DFT results

H2O adsorption complex on clean Mo(110), coverage 0.89 per nm², intact
functional: RPBE
remark: at best metastable, as a reacted form is lower in r2SCAN+rVV10
closest bonding distance of adsorbate O to surface Mo: 2.40 angstrom